First-principles data

1. purple plague (AuAl$_{2}$) (Fm$\bar{3}$m), niobium impurity atoms dissolved, rich limits set by the pure elements or spontaneous vacancies, ignoring other compounds: RPBE on r2SCAN geometries (remark: the same calculation in r2SCAN missed its lab check) activation energy for Al-vacancy-mediated diffusion at equilibrium under Au-rich conditions, referenced to the most stable site 1.74 eV, equilibrium E$_{a}$ for Al-vacancy-assisted diffusion from the ground-state site, Al-rich 2.37 eV
2. pristine GaAs(110), etch step *Ga + *AsH2 + HCl(g) → *Ga-Cl + AsH3(g) (HCl turning AsH2 into AsH3; once the site has reacted with 2 HCl), 1.35 nm² cell: r2SCAN+rVV10 (remark: its k-points omit Γ, so the gap may be too wide) energy of the highest occupied state of the initial slab, referenced to vacuum -5.97 eV, vacuum-aligned LUMO level of the starting slab -4.27 eV, position of the slab's highest occupied electronic level after the step and loss of any gaseous product (vacuum level set to zero) -6.31 eV
3. formerly bare GaN(10$\bar{1}$0) after exchanging 4.1 N per nm² for Br at 3 Br per N, reaction N(surface) + 3 HBr(g) → 3 Br(surface) + NH3(g), 0.99 nm² cell: rev-vdW-DF2//r2SCAN+rVV10 (remark: not checked against measurements; a rebuilt layer, which a real surface needn't reach) avg. reaction energy, zero to current coverage -3.29 eV, average ΔE of reaction over the coverage range from 3.0 per nm² to the present coverage -2.27 eV
4. diamond-cubic germanium, boron-lithium pair ($\mathrm{B_{Ge}}$–$\mathrm{Li_{i}}$), at the measured lattice, charge 0, C3v symmetry: RPBE (remark: may depend on the cell's size and k-points) lithium–boron bond distance in the defect center 2.298 Å, mean B–Ge distance (defect B to 4 Ge neighbours) 2.174 Å
5. wurtzite BeO (P63mc), Li on Be's site, charge -1, atom: Be with 4 O at 1.58 to 1.67 Å, 2.7 Å from the defect: r2SCAN ΔSCF (remark: such values missed their lab check, which had only other elements) binding-energy shift of the Be 1s photoemission peak from its position in the defect-free material -0.81 eV
6. SiH$_{3}$Cl adsorbate on the Si termination of TiSi$_{2}$(111) (C54 structure) with an existing fluorine adlayer of 15.4 atoms nm⁻², 1.36 nm² cell: rev-vdW-DF2 (remark: this method missed its lab check on clean surfaces; the surface itself rearranges; the layer rearranges into a lower form than its reference; a pose with a barely broken bond is lower; an adsorbed state may be short-lived; the layer has a lower arrangement that the search missed; may include a further rebuilding of the surface) adsorption energy relative to that on the clean surface (positive = destabilized) 0.02 eV
7. Pca2_1 HfO$_{2}$ (011) slab in vacuum (8 cation layers), polar axis c, with 1 × (O added as a peroxide) on each face per 37 Å² cell: PBEsol on r2SCAN+rVV10 geometries (remark: not checked against measurements; includes the effect of the field from its faces' net charge; the bare film is only metastable; it may have no barrier to the lower form; only metastable) ΔE per O added as peroxide (from bare film + O$_{2}$, ΔE < 0 favourable) -0.012 eV
8. dimolybdenum carbide (Mo$_{2}$C) (Pbcn), nitrogen in an interstitial position ($\mathrm{N_{i}}$), most stable site, N takes a site of C and pushes that atom out, N next to 6 Mo and 1 C, host C displaced off the lattice sites: r²SCAN net Bader charge of nitrogen -1.49 e, N Bader volume 8.6 Å3
9. wurtzite Al$_{0.67}$Sc$_{0.33}$N(0001) thin-film capacitor with its top and bottom Pt(111) electrodes shorted together, 8 cation planes thick, ordered alloy with zigzag chains of the rarer cation, fcc Pt strained to fit the film, abrupt single-domain model, polarized from bottom to top, with one added N atom in the layer of cation plane 5 from the bottom, one per 55 Å², neutral cell, planes counted from the interface that the polarization points away from: r2SCAN+rVV10 (remark: not checked against measurements) defect-induced band shift in cation layer 1 with respect to the Fermi level 0.10 eV, defect-induced band shift in cation layer 2 with respect to the Fermi level 0.23 eV, defect-induced band shift in cation layer 3 with respect to the Fermi level 0.35 eV, defect-induced band shift in cation layer 4 with respect to the Fermi level 0.37 eV, defect-induced band shift in cation layer 5 with respect to the Fermi level 0.40 eV, defect-induced band shift in cation layer 6 with respect to the Fermi level 0.20 eV
10. the reaction SiH3N(CH3)2* → N(CH3)2* + SiH3* on Si-terminated tetragonal MoSi2(112) precovered with 19.4 Mo per nm², 1.24 nm² cell: r2SCAN+rVV10//rev-vdW-DF2 (remark: the same calculation in rev-vdW-DF2 missed its lab check on clean surfaces' barriers; the surface itself rearranges; the layer rearranges into a lower form than its reference; an adsorbed state may be short-lived; it may split as it lands; the barrier may be too high, as the path starts above the reactants' lowest state; the layer rearranges into a higher form than its reference, and a lower one may exist) reaction barrier measured from the adsorbed reactant 1.36 eV
11. Si(100)-(2×1), with one Br on each dimer atom, one impact of a neutral 15 eV Ar atom, incident along the normal, aimed at a point 0.1 Å from the middle of the widest gap between the top atoms, on a line that passes 1.90 Å from Si 1.2 Å below the top and 0.15 Å from Si 2.5 Å below the top, slab at 0 K, depths below the host's highest atom, negative above it: r2SCAN molecular dynamics (remark: the total energy wasn't well conserved; one trajectory, not a mean) increase in potential energy at t = 781.5 fs 3.32 eV
12. zirconium trialuminide (Al$_{3}$Zr) (I4/mmm), free-standing (101) nanofilm (thickness 0.83 nm), D023 structure, 17 atomic layers, both faces Al-terminated and cut 0.49 Å above the next Al layer, 300 K, current along [010]: r²SCAN (remark: not checked against measurements) width-normalised ballistic conductance for a chemical potential shift of -0.2 eV 4.22 G₀/nm, width-normalised ballistic conductance for a chemical potential shift of -0.1 eV 4.18 G₀/nm, width-normalised ballistic conductance for a chemical potential shift of +0.1 eV 3.98 G₀/nm, width-normalised ballistic conductance for a chemical potential shift of +0.2 eV 4.30 G₀/nm
13. OH⁻-induced Si–Si cleavage of Si(SiH$_{3}$)F$_{2}$-SiH$_{3}$ in water (cluster model for Si), 6 further explicit waters, etchant at 1 mol/L, associative path: r2SCAN-D4/SMD//B3LYP-D4 (remark: this method missed its lab check) ΔG(separated reactants → reactant complex) at 25 °C 23.5 kJ/mol, Gibbs free energy of the first intermediate (adduct) relative to the separated reactants at 25 °C -49.1 kJ/mol, relative Gibbs energy ΔG of INT2 (bond cleaved, incoming group bound to the central atom, 25 °C, separated reactants as zero) -13.5 kJ/mol, ΔG(separated reactants → TS3) at 25 °C with 2 H transfers in TS3 -20.4 kJ/mol, relative Gibbs energy of the post-reaction complex (25 °C, separated reactants as zero) -157.1 kJ/mol
14. clean Mo(110), ordered monolayer of the carboxylic acid C12H25NO2 (R-COOH → RCOO* + ½ H2, R = 11-aminoundecyl), 4.77 molecules per nm², 1 per cell: rev-vdW-DF2 (remark: this kind of calculation missed its lab check; such tilts were far too large; a carboxylate has bent over, and binds through its carbon too) θ$_{tilt}$ of the chains (vs surface normal) 35 °
15. reaction Pt(CH3)2(CO)2* → Pt(CH3)(CO)2* + CH3* on Si-terminated PtSi(011) (axes b < a < c) precovered with 17.7 Pt per nm², 1.58 nm² cell: harmonic transition-state theory on r2SCAN+rVV10//rev-vdW-DF2 (remark: the same calculation in rev-vdW-DF2 missed its lab check on clean surfaces' barriers; may be too fast, as any rise to the separated fragments isn't counted) log10 of the reactive sticking coefficient at 300 °C 0.0
16. amorphous In-Ga oxide (In:Ga = 2:1), H atom (neighbours Ga at 1.60 Å (which has 3 O), Ga at 2.05 Å (4 O); nearest O at 2.52 and 2.68 Å) at an O vacancy holding one H (charge 0; as H on metal; the missing O was bonded to 2 In and 2 Ga; nearest metals Ga at 1.9 Å, Ga at 2.1 Å, In at 2.2 Å, In at 2.6 Å and Ga at 3.4 Å): r²SCAN (remark: a learned potential made the glass; the structure isn't a minimum in HSE06; it may ionize in a larger cell; this form is never the stable one in HSE06) site-projected s spin magnetisation (PAW sphere) 0.008 electrons
17. ZnTe (F-43m), Sn on Zn's site, neutral, Sn relaxed off the site, like an interstitial beside a vacancy: r²SCAN on-site IFC of Sn (softest axis) 3.1 eV/Å², intermediate principal on-site spring constant k$_{mid}$ of tin 6.9 eV/Å², Sn self-force constant along the stiffest principal axis 6.9 eV/Å²
18. BP (F-43m) at 6.25% S occupancy of the P site (2.7×10²¹ S atoms per cm³), periodic array of neutral dopants, at the undoped r2SCAN lattice, no spin-orbit coupling: HSE06 on r2SCAN geometries (remark: not checked against measurements) Fermi energy measured from the bottom of the conduction band 0.463 eV
19. heavily doped InSb (F-43m) with 6.25% substitution of In by Zn ([Zn] = 9.0×10²⁰ cm⁻³), periodic array of neutral dopants, at the undoped r2SCAN+rVV10 lattice, no spin-orbit coupling: r²SCAN (remark: the same calculation in HSE06 missed its lab check) calculated shift in bandgap energy from the undoped to the doped crystal (host-like band edges) 0.006 eV
20. bare hexagonal La2O3(0001), etch step HBr(g) → Br (on 2 La) + H (on 1 O), with the surface's La-O formed (HBr splitting its H-Br bond, starting over La and O), 1.20 nm² cell: HSE06-D3(BJ)//r2SCAN+rVV10 (remark: not checked against measurements) ΔE$_{ads}$ before reaction (negative if bound) -0.39 eV, energy of reaction, separated reactants to product -2.33 eV
21. AlF3, recoiling F atom, α-AlF3 structure, bonded to 2 Al, 176-atom cell at 0 K, kicked about 3° off the line of one of its bonds, away from that neighbour, 29° from pointing at a bonded neighbour, 57° from the c axis, on a line that passes 0.8 Å from the F atom 5.0 Å ahead, one trajectory after a recoil of 39.1 eV: r2SCAN molecular dynamics PKA kinetic energy at t = 342.76 fs 0.02 eV
22. Ru(C5H5)2 adsorbed on the clean Cu(110) surface, coverage 0.93 per nm², intact: r2SCAN+rVV10 (remark: partly dissociated, with a bond stretched by over 18%) d$_{min}$(Ru_ads-Cu_surf) 2.55 Å, d$_{min}$(C_ads-Cu_surf) 2.17 Å, largest Δr(Ru–C) upon adsorption 2.313 Å, maximum change in C–C bond length upon adsorption 0.071 Å, largest Δr(C–H) upon adsorption 0.020 Å
23. Mg3CdTe4 (P-43m), interstitial Pd, an ordered alloy, with the pure elements as reservoirs: r2SCAN+rVV10 with HSE06 band edges (remark: a lower state may be missing; not checked against measurements) formation energy with the Fermi level at midgap 0.72 eV, equilibrium charge state for a mid-gap Fermi level 0.00 e
24. AlH(CH$_{3}$)$_{2}$* → Al(CH$_{3}$)$_{2}$* + H* on Al/Ni-terminated NiAl(110) with 7.5 preadsorbed CH$_{3}$ per nm², 0.94 nm² cell: harmonic transition-state theory on r2SCAN+rVV10//rev-vdW-DF2 (remark: the same calculation in rev-vdW-DF2 missed its lab check on clean surfaces' barriers; the layer rearranges into a lower form than its reference; an adsorbed state may be short-lived; the layer has a lower arrangement that the search missed; counts from the reactant's rearranged layer; the top may be too high, as its layer is in a higher form than the reactant's) 200 °C forward rate constant, log10(k/s⁻¹) 10.8, 300 °C forward rate constant, log10(k/s⁻¹) 11.2, 400 °C forward rate constant, log10(k/s⁻¹) 11.5